DFT results

Compound	Space group	Case	Method	Remark	Result
CuAu-I Ga$_{0.5}$Al$_{0.5}$As	-	$\mathrm{As_{Ga}}$	DD-RSH-CAM	-	300 K emission peak width (FWHM) for capture of a CBM electron by the +1 charge state 0.22 eV
Ni$_2$Co$_3$Fe$_2$(001)	C2/m, No. 12	half a plane of Co termination above Fe	r2SCAN	-	direction-averaged surface stress (tensile positive) 1.2 N/m
tetragonal CdP$_2$	-	$\mathrm{O_{P}}$, Wyckoff site 8b, x = 0.02, y = 0.02, z = 0.63	r2SCAN with HSE06 band edges	further charges may be stable	(-/+) level relative to the valence band maximum 1.01 eV; (-/+) level's depth below the conduction band minimum 1.13 eV
Sn$_7$TiO$_{16}$(010)	Immm, No. 71	4 O termination above TiSn$_7$O$_8$	r2SCAN	-	outward relaxation of surface O atoms relative to the slab center 0.02 Å
Bi$_{10}$Te$_3$(0001)	R$\bar{3}$m, No. 166	Bi termination above Bi, Bi, Bi, Bi, Bi and Bi and, on the other side, Te termination above Bi	r2SCAN+rVV10	-	surface energy γ̄ (mean of top and bottom surfaces) 0.24 J/m²; mean tensile surface stress averaged over in-plane directions 0.6 N/m
Ge$_3$Sb$_4$O$_{12}$(100)	I$\bar{4}$3d, No. 220	half a plane of Ge termination above 2 O	r2SCAN	-	computed surface electronic gap 2.64 eV
monoclinic HfO$_2$	P2$_1$/c, No. 14	$\mathrm{Ba_{Hf}}$-$\mathrm{S_{O}}$ pair	HSE06	the host may rearrange around Ba_Hf(0)	association energy (positive if bound) for neutral defects 3.03 eV
Ga$_3$PdRu$_2$(110)	Cmmm, No. 65	half a plane of Pd termination above Ga	r2SCAN	-	surface formation energy 1.8 J/m²
SrP$_2$O$_6$(011)	P2$_1$/c, No. 14	O termination above PO$_2$	r2SCAN	-	height of occupied surface states above the valence-band maximum (VBM) 1.31 eV; E$_{CBM}$ − E$_{SS}$ (lowest unoccupied surface state) 0.38 eV; direction-averaged surface stress (tensile positive) 0.5 N/m
A15 Cr$_3$Si	-	Cr and Si on each other's sites, charge: 0	r2SCAN	-	formation energy of a close antisite pair 2.66 eV
Cu4Zr7S16	R3m	Cl on S's site, site 9b at 0.17 0.83 0.02, in the growth that favours it most	r2SCAN with HSE06 band edges	-	defect formation energy with E$_F$ halfway between the VBM and CBM -0.30 eV
C$_2$H$_9$BKN	P2$_1$/c, No. 14	$\mathrm{Si_{N}}$	HSE06	-	(0/+) level relative to the valence band maximum 1.15 eV; (0/+) level's depth below the conduction band minimum 3.87 eV; (-/0) level relative to the valence band maximum 3.67 eV; (-/0) level's depth below the conduction band minimum 1.35 eV
TiErSi(001)	P4/nmm, No. 129	Er termination above Si	r2SCAN	-	workfunction 2.8 eV
Sn$_2$Al$_3$RuY$_3$	P$\bar{6}$2m, No. 189	Al and Sn on each other's sites, charge: 0	r2SCAN	-	formation energy of a close antisite pair 0.79 eV
Pt$_5$Pd$_2$Zr(101)	I4/mmm, No. 139	half a plane of Pt termination above Pt and Pd	r2SCAN	-	direction-averaged surface stress (tensile positive) 1.8 N/m
C$_2$H$_8$Cl$_2$CuN$_4$(11$\bar{1}$)	C2/c, No. 15	3 N termination above H$_2$N	r2SCAN+rVV10	-	magnetic moment within the atomic spheres of the uppermost Cu atoms 0.47 Bohr magnetons
ZrRhP	Pnma	(100) surface, ending in Zr over Rh	r2SCAN	-	outward relaxation of surface Zr atoms relative to the slab center -0.27 Å
Ba3SrZn2W2O12	R3m	Sr vacancy	r2SCAN with HSE06 band edges	further charges may be stable	(2+/4+) level relative to the valence band maximum 0.02 eV; (2+/4+) level's depth below the conduction band minimum 4.46 eV; (2-/2+) level relative to the valence band maximum 0.94 eV; (2-/2+) level's depth below the conduction band minimum 3.54 eV
HgInAsSe	R3m	Hg vacancy, in the growth that favours it most	r2SCAN+rVV10 with HSE06 band edges	further charges may be stable	formation energy (charge +2, Fermi level at VBM) 2.30 eV; formation energy (charge -1, Fermi level at VBM) 2.01 eV; formation energy (charge -2, Fermi level at VBM) 2.33 eV
BaSe$_3$	P$\bar{4}$2$_1$m, No. 113	$\mathrm{I_{Se}}$, site multiplicity 4, Wyckoff letter e, coordinates 0.19 0.69 0.48	r2SCAN+rVV10 with HSE06 band edges	-	number of singly occupied orbitals in the +1 charge state 0.00; number of singly occupied orbitals in the 0 charge state 1; number of singly occupied orbitals in the -1 charge state 0.00
Be$_3$ZnSe$_4$	P$\bar{4}$3m, No. 215	$\mathrm{H_{i}}$	r2SCAN with HSE06 band edges	-	(-/+) level relative to the valence band maximum 1.52 eV; (-/+) level's depth below the conduction band minimum 2.04 eV
half-Heusler SnCoTa(110)	-	SnCoTa termination above SnCoTa	r2SCAN	-	height of occupied surface states above the valence-band maximum (VBM) 0.33 eV; E$_{CBM}$ − E$_{SS}$ (lowest unoccupied surface state) 0.73 eV; direction-averaged surface stress (tensile positive) 2.0 N/m
Co2Ir3	R-3m	(10-11) surface, ending in half a plane of Ir over Ir and Co	r2SCAN	-	surface formation energy 2.8 J/m²
Lu2ZnO4	C2/m	(311) surface, ending in ZnO (out of ZnO4) over 3 O (out of ZnO4) and 2 Lu, from the bulk band edges	r2SCAN	-	electron affinity (EA) 2.8 eV
GeSb$_2$Se$_4$(10$\bar{1}$10)	R$\bar{3}$m, No. 166	Se termination above Sb	r2SCAN+rVV10	-	surface formation energy 0.3 J/m²
CdBeSi$_2$P$_4$	I$\bar{4}$, No. 82	$\mathrm{C_{P}}$	HSE06	further charges may be stable	(-/+) level relative to the valence band maximum 0.09 eV; (-/+) level's depth below the conduction band minimum 1.96 eV
OsMg$_2$BaH$_8$(102)	P4$_2$/mmc, No. 131	half a plane of H termination above Mg, from the bulk band edges	r2SCAN	-	electron affinity (EA) 2.4 eV
wurtzite AlN	P6$_3$mc, No. 186	$\mathrm{C_{N}}$-$\mathrm{Li_{Al}}$ pair	PBE0	C_N–Li_Al(+5) can rearrange into a lower defect; C_N–Li_Al(+5) may not be converged; C_N–Li_Al can rearrange into a lower defect; C_N(+4) may not be converged	association energy (positive if bound) for $\mathrm{C_{N}}^{••••}$ + $\mathrm{Li_{Al}}^{•}$ ⇌ ($\mathrm{C_{N}}$–$\mathrm{Li_{Al}}$)$^{•••••}$ 5.83 eV
GaAl3O6	P-1	Nd on Ga's site	r2SCAN with HSE06 band edges	-	300 K emission peak width (FWHM) for capture of a CBM electron by the +1 charge state 0.81 eV
MnPd5S	P4/mmm	(100) surface, ending in MnPd2 over Pd3S and, on the other side, ending in Pd3S over MnPd2	r2SCAN	-	surface energy γ̄ (mean of top and bottom surfaces) 1.40 J/m²; mean tensile surface stress averaged over in-plane directions 1.4 N/m
Ho$_2$ZnS$_2$O$_{14}$Te$_2$(010)	P$\bar{1}$, No. 2	O termination above O and OTe, from the bulk band edges	HSE06	4f levels left out	ionization potential (IP) 8.4 eV
Rh$_2$YB$_2$C	I4/mmm, No. 139	neutral $\mathrm{V_{B}}$, B-rich chemical potentials	r2SCAN	-	defect formation energy without geometry optimisation 4.14 eV; change in total magnetic moment 0.0 Bohr magnetons